When an In atom (neighbours O at 2.12, 2.16, 2.18, 2.19, 2.22 and 2.26 Å; nearest metal In at 2.98 Å) in amorphous oxide of In and Zn in the atomic ratio 5:1 (defect-free, quenched sample 1) is calculated with HSE06 ΔSCF on r²SCAN geometries (remark: not checked against measurements; a learned potential made the glass), the indium 3d core-level binding energy minus its mean value in the film without defects is 0.03 eV.